{"formula": "GaN", "sg": "P63mc", "case": "ordered substitutional alloy with Al occupying 1/4 of the Ga sites, hexagonal wurtzite, P3m1-symmetric Ga3AlN4 cell with no net charge, containing pure Al (0001) atomic layers, stretched along [0001], free of lateral and shear stress", "xc": "r2SCAN", "separation of the gallium–nitrogen neighbours most extended by the load at 0% applied tensile strain [Å]": 1.964, "separation of the gallium–nitrogen neighbours most extended by the load at 1% applied tensile strain [Å]": 1.974, "separation of the gallium–nitrogen neighbours most extended by the load at 2.5% applied tensile strain [Å]": 1.993, "separation of the gallium–nitrogen neighbours most extended by the load at 5% applied tensile strain [Å]": 2.028, "separation of the gallium–nitrogen neighbours most extended by the load at 7.5% applied tensile strain [Å]": 2.073, "separation of the gallium–nitrogen neighbours most extended by the load at 10% applied tensile strain [Å]": 2.129}
{"formula": "slab of Pca2_1 ZrO2(111) in contact on both sides with the (111) surface of short-circuited aluminum electrodes", "case": "6 cation planes thick, fcc Al strained to fit the film, abrupt single-domain model, polarization counted from cubic fluorite, at the interface that the polarization points away from", "xc": "r2SCAN+rVV10", "remark": "not checked against measurements", "vertical distance between the outermost film cations and the electrode's surface plane [Å]": 3.13, "Δz_buckling (first electrode layer) [Å]": 0.67, "electrode Bader charge (half nearest the interface) [e/nm²]": 2.93, "average net Bader charge of the outermost O in the film [e]": -1.45, "maximum height of the film's O atoms above its outermost cation plane [Å]": 1.17}
{"formula": "InGaZnO4 in the amorphous phase", "case": "O atom (bonded to 2 In, 1 Ga and 1 Zn; 2.90 Å from the defect) at interstitial H (charge +1; as a hydroxyl; nearest metals Zn at 2.3 Å, Zn at 2.3 Å, Zn at 2.6 Å, Zn at 2.6 Å and In at 2.8 Å)", "xc": "r2SCAN", "remark": "not checked against measurements; a learned potential made the glass; without the cell's charged background, about 0.2 eV higher per unit of positive charge; with the core hole its sign may differ", "initial-state O 1s binding energy relative to the average for oxygen in the defect-free film [eV]": 0.47, "initial-state O 1s core-level binding energy shift relative to the same atom in the defect-free structure [eV]": 0.15}
{"formula": "bare Ru(0001) slab", "case": "reaction AlH3(NMe3) → AlH2(NMe3)* + H* (AlH3(NMe3) = trihydrido(trimethylamine)aluminium) at a full inhibitor layer of aniline (bound by aniline → C6H6N* + ½ H2; 1.9 per nm²), in-plane cell area 1.57 nm²", "xc": "rev-vdW-DF2//r2SCAN+rVV10", "remark": "not checked against measurements", "apparent activation energy relative to the separated reactants [eV]": -3.06, "barrier height measured from the adsorbed state [eV]": 0.16, "inhibitor-induced shift in transition-state energy (inhibited minus uninhibited surface, each at its best site) [eV]": 0.92}
{"formula": "bare (100) face of TiN", "case": "reaction MoCp2H2 → MoH2(C5H5)* + C5H5* (MoCp2H2 = bis(cyclopentadienyl)dihydridomolybdenum), in-plane cell area 1.16 nm²", "xc": "r2SCAN+rVV10", "remark": "this method missed its lab check on barriers; a higher saddle may lie on the way; crowded by its periodic images", "apparent activation energy relative to the separated reactants [eV]": -2.08}
{"formula": "methylated amorphous SiO2 (a model of SiOCH), with 2.8 Si-CH3 and 1.4 OH per nm²", "case": "reaction [C2H2O2]H* + RuO4 → [C2H2O2]ORuO2(OH)* at a full inhibitor layer of acetic acid (bound by AcOH + OH* → C2H3O2* + H2O; 0.7 per nm²), 1.45 nm² cell, gas at 10 Pa", "xc": "transition-state theory on r2SCAN+rVV10", "remark": "not checked against measurements; one patch of a glass that a learned potential made; the slab may have a lower form; with estimated vibrations", "lg(A/s⁻¹) for the forward reaction of the adsorbed reactant, T = 250 °C": 11.3, "decadic logarithm of the rate coefficient in s⁻¹ for reaction out of the adsorbed state at 250 °C": -1.1}
{"formula": "Zr2Si", "sg": "I4/mcm", "xc": "PBEsol", "remark": "not checked against measurements", "(ħω_p,a)² [eV²]": 8.24, "(ħω_p,c)² [eV²]": 21.1}
{"formula": "amorphous phase of In-Ga-Zn-O with 2:1:3 cation stoichiometry", "case": "O atom (neighbours Ga at 1.78 Å (which has 3 O), Zn at 2.08 Å (4 O), In at 2.15 Å (5 O); 3.0 Å from the defect) at an O vacancy (charge +1; the missing O was bonded to 2 In, 1 Ga and 1 Zn; nearest metals In at 2.4 Å, In at 2.4 Å, Zn at 2.5 Å, Ga at 2.7 Å and Ga at 3.2 Å)", "xc": "r2SCAN", "remark": "a learned potential made the glass; it may ionize in a larger cell; this form is never the stable one in HSE06", "spin-up minus spin-down s-electron count in the atomic PAW sphere [electrons]": 0.005, "p component of the local spin magnetization in the PAW sphere [electrons]": 0.060}
{"formula": "Ga in place of one Al atom in the top plane of the Al-terminated γ-TiAl(110) surface", "case": "indices of the four-atom cell", "xc": "BEEF-vdW on rescaled rev-vdW-DF2 geometries", "remark": "the same calculation in rev-vdW-DF2 missed its lab check on pure metals", "ΔE for host + GaH3(g) → host with Ga in place of one Al + 3/2 H2(g) + Al(s) [eV]": -1.65, "segregation energy relative to the equivalent site 5.5 Å below the surface (negative if this site is favored) [eV]": -0.22}
{"formula": "Ga-Zn-O in the amorphous phase (Ga:Zn at. ratio 1:1)", "case": "O atom (bonded to 2 Ga and 1 Zn; 3.62 Å from the defect) at interstitial H (charge -1; as a hydroxyl; nearest metals Ga at 2.5 Å, Ga at 2.5 Å, Zn at 2.5 Å, Zn at 2.6 Å and Zn at 2.8 Å)", "xc": "r2SCAN", "remark": "not checked against measurements; a learned potential made the glass; metals trap two of the electrons, and in HSE06 such forms are almost never as stable as charge +1; without the cell's charged background, about 0.2 eV higher per unit of positive charge; with the core hole its sign may differ", "initial-state O 1s binding energy relative to the average for oxygen in the defect-free film [eV]": 0.27, "initial-state O 1s core-level binding energy shift relative to the same atom in the defect-free structure [eV]": -0.11}
{"formula": "gas-phase reaction [BeCl2]2 → 2 BeCl2", "xc": "r2SCAN-D4//PBE0-D3(BJ)", "remark": "not checked against measurements", "ΔH_298K of dissociation [kJ mol⁻¹]": 106.6}
{"formula": "w-AlN", "case": "V_{N}, μ_tot(q = +3) = 0 μB, μ_tot(q = +2) = 1 μB", "xc": "HSE06", "remark": "such values missed their lab check", "full width at half maximum of the emission band at 0 K for electron capture at charge +3 [eV]": 0.58}
{"formula": "Al3YN4", "sg": "Cm", "case": "As_{Y}, chemically ordered alloy", "xc": "r2SCAN", "remark": "this charge state isn't settled", "Q_Bader(As), q = +2 [e]": 2.20, "Q_Bader(As), q = 0 [e]": 1.28}
{"formula": "β-SiC", "case": "Ga_{C}, N_defect = 1e20 cm^-3, charge state -1, free-carrier scattering omitted", "xc": "r2SCAN + T-matrix and Boltzmann transport", "remark": "this method missed its lab check on dopants that give free carriers; the defect's scattering is probably a little low; may not be converged in the phonon mesh", "lattice thermal conductivity at 300 K with defect scattering from force-constant changes only [W/m-K]": 304}
{"formula": "reaction Mo(CH3C(CH2)(CH3)N)((CH3)3CN)* → Mo((CH3)3CN)* + CH3C(CH2)(CH3)N* on Si-terminated Mo3Si(110)", "xc": "rev-vdW-DF2", "remark": "this method missed its lab check", "forward barrier Ea,fwd, referenced to the adsorbed reactant [eV]": 0.96}
{"formula": "polar orthorhombic (Pca21) ZrO2 with Sc on 6.25% of the cation sites and F on 3.12% of the anion sites", "case": "stress-free, one quasi-random Zr30Sc2O62F2 cell, uniform polarization reversal with oxygen crossing the cation planes, through Pbcm", "xc": "HSE06 on r2SCAN+rVV10 geometries", "remark": "not checked against measurements", "switching barrier Eb [meV per formula unit]": 154.3}
{"formula": "gaseous TaF5(SMe2)", "case": "name: (dimethyl sulfide)pentafluorotantalum", "xc": "r2SCAN-D4//ωB97X-D3(BJ)", "remark": "not checked against measurements", "VIE [eV]": 10.27, "adiabatic ionization energy (cation is a weakly bound complex of fragments) [eV]": 9.02, "adiabatic electron affinity [eV]": 0.57, "anion vertical electron detachment energy (VEDE) [eV]": 1.28}
{"formula": "conversion of [Ni(H2O)6]²⁺ to dissolved [Ni(CO3)(H2O)4] in water with uptake of one CO3²⁻ and loss of 2 H2O", "case": "ligand, in any protonation state: carbonate", "xc": "ωB97M-V/SMD//B3LYP-D4 with no outer waters", "remark": "this method missed its lab check; the method's mean absolute error on like measurements is 8.1 log units", "log10 of the stability constant at 25 °C": 17.5, "standard Gibbs free energy of reaction at 25 °C [kJ mol⁻¹]": -99.9}
{"formula": "Ga-Zn-O in the amorphous phase (Ga:Zn at. ratio 1:2)", "case": "Zn atom (neighbours O at 1.92, 1.92, 2.02 and 2.32 Å; nearest metal Ga at 2.87 Å; 2.09 Å from the defect) at an O vacancy (charge +1; the missing O was bonded to 4 Zn; nearest metals Zn at 1.7 Å, Zn at 2.1 Å, Zn at 2.1 Å, Zn at 2.6 Å and Zn at 3.2 Å)", "xc": "r2SCAN", "remark": "a learned potential made the glass; this form is never the stable one in HSE06", "spin-up minus spin-down s-electron count in the atomic PAW sphere [electrons]": 0.002, "p component of the local spin magnetization in the PAW sphere [electrons]": 0.009, "l = 2 spin population in the atom's PAW augmentation sphere [electrons]": 0.017}
{"formula": "SiHN(C(CH3)(NCH3))(CH3)* → Me-amd* + SiH* on the Co/Si-terminated CoSi(100) surface", "case": "Me-amd: N,N'-dimethylacetamidinate", "xc": "rev-vdW-DF2", "remark": "not checked against measurements", "ΔEr (each adsorbed species calculated separately) [eV]": -0.22}
{"formula": "the third transition state in the aqueous cleavage of the Si-Si bond of Si(SiH3)2(OH)-SiH3 (a cluster model of silicon) by F⁻ with NH4⁺", "case": "3 further explicit waters, etchant at 1 mol/L, its parts already together, associative path; at this point: H transfer", "xc": "ωB97M-V/SMD//B3LYP-D4", "IAO-derived charge of the silicon center [e]": 1.08, "IAO-derived partial atomic charge on the Si being displaced [e]": -0.06}
{"formula": "gas-phase ion-pair dissociation e⁻ + AlFI2 → AlFI⁺ + I⁻ + e⁻", "xc": "ωB97M-V//ωB97X-D3(BJ)", "remark": "not checked against measurements", "0 K thermochemical threshold energy [eV]": 8.15}
{"formula": "amorphous Si3N4 with 4.3 NH2 and 4.3 NH per nm²", "case": "reaction Mo(CO)6 → Mo(CO)5* + CO at a full inhibitor layer of HCOOH (bound by HCOOH + NH2* → CHO2* + NH3; 4.3 per nm²), 1.16 nm² cell, gas at 10 Pa", "xc": "transition-state theory on HSE06-D3(BJ)//r2SCAN+rVV10", "remark": "not checked against measurements; an unconfirmed saddle; its edge-sharing tetrahedra may be unusually reactive; one patch of a glass that a learned potential made; the slab has a lower form; with estimated vibrations", "decadic logarithm of the rate coefficient in s⁻¹ for reaction out of the adsorbed state at 250 °C": -0.3}
{"formula": "gas-phase reaction Mo(EtCp)2H2 + H2 → Mo(EtCp)H3 + EtCpH", "xc": "ωB97M-V//PBE0-D3(BJ)", "remark": "not checked against measurements; the saddle lies below the separated products; the products need a change of spin; oxidative addition wasn't searched", "single-step enthalpy of the transition state relative to separated reactants at 298 K [kJ mol⁻¹]": 294.8, "ΔG^‡ at 298 K, 1 bar for one step, referenced to isolated reactants [kJ mol⁻¹]": 327, "ΔG^‡ at 500 K, 1 bar for one step, referenced to isolated reactants [kJ mol⁻¹]": 350, "ΔG^‡ at 700 K, 1 bar for one step, referenced to isolated reactants [kJ mol⁻¹]": 375}